Calculated properties

r2SCAN on r2SCAN+rVV10 geometries gives a surface Ti atom (bonded to 7 Si, and to Ga and C of the adsorbate; level with the adsorbate-free surface's top heavy atom) beside reacted GaMe3 (split into C2H6Ga (on Si and Ti) and CH3 (on Si and Ti)) on bare C54-TiSi2(001) (coverage 0.64 per nm²) (remark: the thin slab distorts; the surface is metastable, as it has a lower form; other products may be lower) a Bader charge of Ti (ground state) of 1.26 e and a Bader charge of Ti (with the core hole, counting its charge) of 0.86 e.
DFT-r2SCAN gives an O atom (bonded to 2 In and 2 Ga; 2.76 Å from the defect) at an O vacancy holding one H (charge +1; as H on metal; the missing O was bonded to 1 In and 2 Ga; nearest metals Ga at 1.8 Å, In at 2.0 Å, Ga at 2.7 Å, Ga at 3.0 Å and In at 3.2 Å) in amorphous In-Ga oxide (In:Ga = 1:1) (remark: such values missed their lab check; a learned potential made the glass) a quadrupole coupling C_Q of ¹⁷O of -2.91 MHz and a field-gradient asymmetry η of 0.64.
DFT-r2SCAN gives Al substituting for Ru at the Σ3 (111)[1-10] symmetric tilt grain boundary in CsCl-type RuAl (1.62 solute atoms per nm²) (remark: not checked against measurements) a segregation energy from the same sort of site in bulk RuAl (negative if bound) (most stable site) of -0.53 eV.
DFT-HSE06 predicts that BaAg2Sn2 (I4/mmm, #139) (r2SCAN-optimized geometry) has a mean Fermi velocity of 9.96 ×10⁵ m/s.
ωB97X-D3(BJ) predicts that an intermediate of the gas-phase reaction MoOF4 + HOSiH2OSiH2OH → MoO(OSiH2OSiH2OH)F3 + HF (singlet, whose only reacting bonds are the old H-O and the new H-F, off the path; path: proton relay through the neighboring OH; second reactant: a molecular model of a pair of neighbouring silanols; surface modeled: silica) has a Mo-O distance (bond that the reaction forms) of 2.41 Å, a Mo-O Mayer bond order (bond that the reaction forms) of 0.26, a H-F distance (bond that the reaction forms) of 0.95 Å, a H-F Mayer bond order (bond that the reaction forms) of 0.89, a H-O distance (bond that the reaction forms) of 3.67 Å and a H-O Mayer bond order (bond that the reaction forms) of 0.00.
DFT-r2SCAN gives a complex of a N-on-O substitution and a Si-on-Al substitution in alpha-Al2O3 (R-3c, #167) (charge 0, C1 symmetry, atom: the defect's Si, with 1 N and 5 O as neighbours) a single-atom (Einstein) wavenumber (stiffest axis, with all other atoms held) of 574 cm-1, a single-atom (Einstein) wavenumber (middle axis, with all other atoms held) of 487 cm-1 and a single-atom (Einstein) wavenumber (softest axis, with all other atoms held) of 455 cm-1.
r2SCAN + Landauer transport predicts that the O-decorated 52.2° Σ75 (3 -4 0)/(2 -11 10) asymmetric GB of CsCl-structured NiAl (lowest-energy solute arrangement identified, 1.63 per nm²) (remark: this method missed its lab check on pure metals' clean boundaries; the solute changed the boundary's structure; a lower structure may exist; may depend on the cell's size; may not be converged) has a specific resistance added to the clean boundary's of 0.152 fΩ m², a specific resistance of 0.875 fΩ m², a mean electron reflection probability (incident from the (3 -4 0) grain) of 47.2 %, a mean electron reflection probability (incident from the (2 -11 10) grain) of 47.6 % and a Landauer conductance per area of 0.5420 ×10¹⁵ S/m².
transition-state theory on ωB97M-V//PBE0-D3(BJ) gives the gas-phase reaction InEt2(hmds) + NH3 → InEt2(NH2) + SiMe3(NHSiMe3) (hmds: bis(trimethylsilyl)amido) (remark: not checked against measurements; the saddle lies below the separated products; the barrier from the reactants' complex may be much higher) a log10 of the rate per molecule in s⁻¹ under 100 Pa of the co-reactant (200 °C) of 0.7, a log10 of the rate per molecule in s⁻¹ under 100 Pa of the co-reactant (300 °C) of 0.9 and a log10 of the rate per molecule in s⁻¹ under 100 Pa of the co-reactant (400 °C) of 1.1.
r2SCAN on r2SCAN+rVV10 geometries gives a Ga atom (bonded to 3 C, and to N of the surface) of intact adsorbed GaMe3 on bare TiN(100) (coverage 0.86 per nm²) a Bader charge of Ga (ground state) of 1.28 e.
binary-encounter-Bethe (BEB) theory on Hartree-Fock orbitals with an ωB97M-V threshold predicts that gaseous WI6 (name: tungsten hexaiodide) (remark: not checked against measurements; Hartree-Fock's electronic state may differ from DFT's) has an electron-impact ionization rate coefficient (Maxwellian electrons, kT = 2 eV) of 2.4e-15 m³/s, an electron-impact ionization rate coefficient (Maxwellian electrons, kT = 3 eV) of 1.6e-14 m³/s, an electron-impact ionization rate coefficient (Maxwellian electrons, kT = 5 eV) of 8.1e-14 m³/s and an electron-impact ionization rate coefficient (Maxwellian electrons, kT = 10 eV) of 3.3e-13 m³/s.
DLPNO-CCSD(T)/CBS//B3LYP-D4 plus ωB97M-V/SMD solvation gives the reaction H2O + GeCl(OH)2(OGeH3) → GeH3(OH) + GeCl(OH)3 in aqueous solution (purely implicit solvation in pure water, undissociated molecules at 1 M) (remark: checked against only a few measurements) a Gibbs energy of reaction at 25 °C of -0.1 kJ/mol.
PBE0-D3(BJ)/SMD//B3LYP-D4 predicts that the breaking of the In-O bond in [In(OH)3-OSi(OH)3]⁻ (a model cluster for indium silicate) by HCl in aqueous solution (3 additional explicit water molecules, 1 M preassociated etchant, incoming ligand binds to the metal first) (remark: this method missed its lab check; includes the metal's uptake of water; the metal may hold too few waters; forms with a further bridge, which can be much lower, were left out) has a Gibbs energy of the reactant complex relative to the separated reactants (25 °C) of -48.9 kJ/mol, a Gibbs energy of the first transition state relative to the separated reactants (In-Cl forms, 25 °C) of -37.2 kJ/mol, a Gibbs energy of the first intermediate relative to the separated reactants (with the bond whole and a new group other than water on the metal, 25 °C) of -67.8 kJ/mol, a Gibbs energy of the second transition state relative to the separated reactants (2 H transfers, 25 °C) of -40.5 kJ/mol, a Gibbs energy of the second intermediate relative to the separated reactants (with the bond whole and a new group other than water on the metal, 25 °C) of -58.1 kJ/mol and a Gibbs energy of the third transition state relative to the separated reactants (In-O breaks, 25 °C) of -52.7 kJ/mol.
HSE06-D3(BJ)//r2SCAN+rVV10 predicts that the reaction Si2H6(g) → SiH3* + SiH3* (dissociative adsorption) at two bonded surface atoms (bare Si and bare Si) on otherwise H-covered Si(110) (1.25 nm² cell) (remark: r2SCAN+rVV10 missed its lab check on barriers) has an activation barrier (from the adsorbed state) of 0.39 eV, a transition-state energy (relative to the separated reactants) of -0.24 eV, a reverse barrier of 2.52 eV and an overall barrier (largest rise from any state to a later one) of 0.39 eV.
RPBE ΔSCF on r2SCAN+rVV10 geometries gives an O atom (bonded to C, and to Ir of the surface) of intact adsorbed acetic acid on Ir(111) surface with a 1/4 ML (2×2) oxygen overlayer in fcc hollow sites (coverage 0.98 × 10¹⁴ cm⁻²) (remark: not checked against measurements; at best metastable, as a reacted form is lower) a core-level O 1s binding-energy shift (relative to O bonded to C in gaseous AcOH, after adding the adsorbate-free surface's work function) of -0.67 eV.
LAK on r2SCAN geometries gives a Ga atom (bonded to 4 O; 2.67 Å from the defect) at an O vacancy holding one H (charge -1; as H on metal; the missing O was bonded to 1 In, 1 Ga and 1 Zn; nearest metals In at 1.9 Å, Ga at 2.1 Å, Zn at 2.1 Å, Ga at 2.8 Å and Ga at 3.2 Å) in amorphous form of InGaZnO4 (remark: such values missed their lab check; a learned potential made the glass; it may ionize in a larger cell; metals trap two of the electrons, and in HSE06 such forms are almost never as stable as charge +1) a quadrupole coupling C_Q of ⁷¹Ga of -14.1 MHz.
binary-encounter-Bethe (BEB) theory on Hartree-Fock orbitals with an ωB97M-V threshold predicts that gaseous SbCl2(SMe) (name: dichloro(methanethiolato)antimony) (remark: not checked against measurements) has a total electron-impact ionization cross section at 70 eV of 16.9 Å², a total electron-impact ionization cross section at 100 eV of 16.0 Å², a total electron-impact ionization cross section at 200 eV of 12.1 Å², a total electron-impact ionization cross section at 500 eV of 6.83 Å² and a total electron-impact ionization cross section at 1000 eV of 4.07 Å².
r2SCAN+rVV10 predicts that initially bare Al(111), after adsorbing 14.5 Cl per nm² (0.83 nm² cell) (remark: a rebuilt layer, which a real surface needn't reach; this method missed its lab check on level shifts) has a work function of 5.74 eV and a change in work function from the unmodified surface of 1.55 eV.
rev-vdW-DF2 predicts that CH2CHO/Cu(111) has a shortest bond from adsorbate C to surface Cu of 2.21 Å, a shortest bond from adsorbate O to surface Cu of 2.10 Å, a longest C-H bond length within the adsorbate of 1.10 Å, a C-C bond length within the adsorbate of 1.39 Å and a C-O bond length within the adsorbate of 1.32 Å.
r2SCAN+rVV10 gives polar orthorhombic (Pca21) ZrO2 with Ti on 6.25% of the cation sites (clamped to the polar phase's (111) plane at +2% biaxial strain, in its own lowest orientation, one quasi-random Zr30Ti2O64 cell) (remark: not checked against measurements) a shortest edge of the pseudocubic cell of 5.076 Å, a middle edge of the pseudocubic cell of 5.095 Å and a longest edge of the pseudocubic cell of 5.328 Å.
scalar-relativistic r2SCAN predicts that an isolated pair of neutral I and Tl atoms (lowest electronic state found, spin-unrestricted) has an expectation value of S² (1.5 Å apart) of 0.00, an expectation value of S² (1.6 Å apart) of 0.00, an expectation value of S² (1.8 Å apart) of 0.00, an expectation value of S² (2 Å apart) of 0.00, an expectation value of S² (2.2 Å apart) of 0.00 and an expectation value of S² (2.4 Å apart) of 0.00.
DFT-HSE06 predicts that near-interface N vacancy in Si2N2O/Si(001) (site with 3 bonded Si neighbours, 0.4 Å into Si from interface 2) (remark: one site in one model; this method missed its lab check) has an effective correlation energy U (charge 0) of -0.39 eV.
RPBE//r2SCAN+rVV10 predicts that the etch step *NH + HCl(g) → Cl (on 1 Ga) + *NH-H (HCl splitting its H-Cl bond) on F/H-terminated GaN(10-10) (one F per surface Ga, one H per surface N) (supercell cross-section 0.99 nm²) (remark: not checked against measurements) has an activation barrier (from the adsorbed state) of 2.19 eV, a transition-state energy (relative to the separated reactants) of 2.15 eV and a reverse barrier of 0.47 eV.
r2SCAN-D4//ωB97X-D3(BJ) predicts that the ionizing electron–MoOCl(NH2) collision producing MoOCl + NH2⁺ + 2e in the gas phase (remark: not checked against measurements; a ground state's spin is unsure) has a thermochemical threshold energy at 0 K of 14.70 eV.
LC-ωPBE-D3(BJ)/SMD//B3LYP-D4 predicts that the aqueous oxidation of the Si-H bond of Si(SiH3)(PH2)(OH)-H (a cluster model of silicon with phosphorus) by peracetic acid (3 further explicit waters, etchant at 1 mol/L, multistep oxidation) (remark: this method missed its lab check) has a Gibbs energy of the reactant complex relative to the separated reactants (25 °C) of 16.5 kJ/mol, a Gibbs energy of the first transition state relative to the separated reactants (Si-O forms and 2 H transfers, 25 °C) of 79.3 kJ/mol, a Gibbs energy of the intermediate relative to the separated reactants (adduct, 25 °C) of 76.6 kJ/mol, a Gibbs energy of the second transition state relative to the separated reactants (H-O forms, Si-H breaks, O-O breaks and H transfer, 25 °C) of 134.7 kJ/mol and a Gibbs energy of the product complex relative to the separated reactants (25 °C) of -427.4 kJ/mol.